DFT results

## Sr2Pt3AgGe4 in C222
r²SCAN results
a: 6.280 Å
length of lattice vector b: 6.306 Å
c-axis lattice parameter: 10.13 Å

## Zr3Pd12In in P4/mmm
r²SCAN results
a: 3.999 Å
c-axis lattice parameter: 15.99 Å

## rhombohedral In5Ga2PSb6 in R3m
GGA-PBEsol results
a: 4.466 Å
c-axis lattice parameter: 76.65 Å

## orthorhombic CoPtGeSi in Pmc2_1
r²SCAN results
a: 3.460 Å
length of lattice vector b: 5.991 Å
c-axis lattice parameter: 5.340 Å